Task: estimate the r2SCAN+rVV10 result for Pca2₁ HfO2 with 6.25% Sc on cation sites and 3.12% F on anion sites (cell and ions relaxed to zero stress, single Hf30Sc2O62F2 SQS cell).
Answer: density 10.143 g/cm³ and effective polar phonon frequency 313 cm-1

Q: What does ωB97M-V//ωB97X-D3(BJ) give for the gas-phase dissociation Ir(C5Me5)⁻ → Ir + C5Me5⁻ (remark: not checked against measurements; includes a large, rough spin-orbit shift)?
A: The dissociation energy at 0 K is 2.60 eV.

Q: What does PBE0-D3(BJ)//ωB97X-D3(BJ) give for the gas-phase dissociative ionization e⁻ + SeH(OMe) → SeH + OCH3⁺ (rearranged) + 2 e⁻ (remark: not checked against measurements)?
A: The thermochemical threshold energy at 0 K is 9.38 eV.

Task: estimate the detailed balance with unit sticking on rev-vdW-DF2 result for cyclo[C(CH2)CHCHCHCH] adsorbed on Rh(111) (remark: this method missed its lab check on binding energies).
Answer: log10 of the desorption rate constant in s⁻¹ (200 °C) -20.3, log10 of the desorption rate constant in s⁻¹ (300 °C) -13.5 and log10 of the desorption rate constant in s⁻¹ (400 °C) -8.8

Q: What does r2SCAN+rVV10 give for the band of the O-H stretch of hydrogen-bonded OH bonded to In and Si (one mode per cell) at the reacting site after the step O-H* + InMe3 → O-InMe2* + CH4 on hydroxylated α-cristobalite SiO2(101) (single silanols, 4.9 OH/nm²) (1.6 nm² supercell) (remark: not checked against measurements; the product may have lower forms)?
A: The infrared intensity (per cell, field normal to the surface) is 0.9 km/mol.

Q: What does r²SCAN give for an O atom (bonded to 1 In and 3 Zn; 3.16 Å from the defect) at interstitial H (charge -1; as a hydroxyl; nearest metals In at 2.5 Å, Zn at 2.7 Å, In at 2.7 Å, In at 2.8 Å and In at 3.1 Å) in amorphous phase of In-Ga-Zn-O with 3:1:1 cation stoichiometry (remark: such values missed their lab check; a learned potential made the glass; it may ionize in a larger cell; metals trap two of the electrons, and in HSE06 such forms are almost never as stable as charge +1; includes a lasting rearrangement of the glass)?
A: The quadrupole coupling C_Q of ¹⁷O is -3.32 MHz and the field-gradient asymmetry η is 0.81.

Task: estimate the LAK + Boltzmann transport with a constant mean free path result for rhombohedral Zr3Al4C6 (R-3m) (geometry optimized at the r²SCAN level) (remark: not checked against measurements).
Answer: transverse orbital magnetoresistance Δρ/ρ (averaged over three axes, with field times mean free path at 100 T nm) 3.1 %, transverse orbital magnetoresistance Δρ/ρ (averaged over three axes, with field times mean free path at 1000 T nm) 91 %, longitudinal orbital magnetoresistance Δρ/ρ (averaged over three axes, with field times mean free path at 100 T nm) 1.5 % and longitudinal orbital magnetoresistance Δρ/ρ (averaged over three axes, with field times mean free path at 1000 T nm) 29 %

Q: What does scalar-relativistic Hartree-Fock give for the calcium–mercury neutral-atom pair in isolation (CM-frame energies, classical scattering off the repulsive wall of the lowest electronic state found) (remark: not checked against measurements)?
A: The momentum-transfer cross section (at 100 eV) is 4.76 Å², the momentum-transfer cross section (at 300 eV) is 2.88 Å², the momentum-transfer cross section (at 1000 eV) is 1.57 Å² and the momentum-transfer cross section (at 3000 eV) is 0.824 Å².

Task: estimate the r²SCAN result for an O atom (bonded to 3 In; 3.49 Å from the defect) at interstitial H (charge +1; as a hydroxyl; nearest metals Ga at 2.3 Å, Zn at 2.5 Å, In at 2.7 Å, Ga at 2.7 Å and Zn at 2.8 Å) in amorphous phase of In-Ga-Zn-O with 2:1:1 cation stoichiometry (remark: such values missed their lab check; a learned potential made the glass).
Answer: quadrupole coupling C_Q of ¹⁷O 4.73 MHz and field-gradient asymmetry η 0.36

Task: estimate the RPBE//rev-vdW-DF2 result for the decomposition of adsorbed Al(acac)(CH3)2 to adsorbed Al(CH3)2 and an adsorbed acetylacetonate ligand on the Al/Co-terminated (110) surface of CoAl (acac: acetylacetonate) (remark: this method puts whole depositions too far uphill).
Answer: reaction energy (each species adsorbed separately) 0.33 eV

Task: estimate the r²SCAN result for a free-standing 0.98 nm diameter [110] nanowire of RuAl (Pm-3m) (24 atoms per repeat, as Al12Ru12) (remark: this method missed its lab check on elements' work functions; magnetic here, unlike the bulk, perhaps spuriously).
Answer: work function 4.38 eV

Task: estimate the r2SCAN+rVV10 result for neodymium- and tantalum-doped TiO2 anatase (1 Nd and 1 Ta in place of titanium in 8 formula units) (lowest-energy configuration found, zero stress, space group P1) (remark: not checked against measurements; 4f levels left out).
Answer: share of O in the valence band edge 0.96 and share of Ti in the conduction band edge 0.93

Task: estimate the LAK with a full core hole on r2SCAN geometries result for an O atom (neighbours Zn at 1.92 Å (which has 4 O), Zn at 1.95 Å (5 O), Zn at 1.98 Å (4 O), In at 2.09 Å (5 O)) in amorphous In-Zn-O with In:Zn = 1:1 (defect-free, melt-quenched sample 3, broadened by 1 eV, energy scale aligned to the experimental peak of ZnO) (remark: such values missed their lab check; a learned potential made the glass).
Answer: onset of the O K-edge absorption (where the cross-section reaches 0.25 Mb) 532.30 eV, centroid of the O K-edge absorption (over 528 to 548 eV) 538.69 eV and peak energy of the O K-edge absorption (the only peak) 536.4 eV

Task: estimate the transition-state theory on optB88-vdW//r2SCAN+rVV10 result for the reaction RuO4 → RuO4* (in which the surface's Si-N bond parts) at a full inhibitor layer of trichloro(propyl)silane (bound by Si(nPr)Cl3 + H* → SiC3H7Cl2* + HCl; 2.6 per nm²) on amorphous Si3N4 with 4.3×10¹⁴ cm⁻² NH2 and 4.3×10¹⁴ cm⁻² NH (supercell area 1.16 nm², p_gas = 10 Pa) (remark: not checked against measurements; from a constrained structure, not a true saddle; its edge-sharing tetrahedra may be unusually reactive; its electronic state is in doubt; one patch of a glass that a learned potential made; the slab has a lower form; with estimated vibrations).
Answer: log10 of the rate constant of the reaction from the adsorbed state in s⁻¹ (250 °C) -27.0

Task: estimate the transition-state theory on rev-vdW-DF2//r2SCAN+rVV10 result for the reaction SiMe3(NMe2) → C5H14NSi* + H* (by C-H scission; SiMe3(NMe2) = (dimethylamino)trimethylsilane) on bare WC(0001), ending in W (0.88 nm² cell, gas at 10 Pa) (remark: this method missed its lab check on sticking probabilities; a lower, reacted state exists).
Answer: log10 of the net rate per site in s⁻¹, ignoring competing reactions (150 °C) 4.4, log10 of the net rate per site in s⁻¹, ignoring competing reactions (250 °C) 4.3, log10 of the net rate per site in s⁻¹, ignoring competing reactions (350 °C) 4.0 and log10 of the net rate per site in s⁻¹, ignoring competing reactions (450 °C) 3.3

Q: What does RPBE//rev-vdW-DF2 give for the reaction 1/2 Ru(s) + N2O(g) → 1/2 RuO2(s) + N2(g) (remark: not checked against measurements)?
A: The electronic reaction energy is -1.65 eV, the reaction free energy with each gas at 1 bar (200 °C) is -1.60 eV, the reaction free energy with each gas at 1 bar (300 °C) is -1.58 eV and the reaction free energy with each gas at 1 bar (400 °C) is -1.56 eV.